r2SCAN meta-GGA gives a (111) slab of Nd₂TiVO₆ (P2₁/c, no. 14) an E_surf of 1.40 J m-2.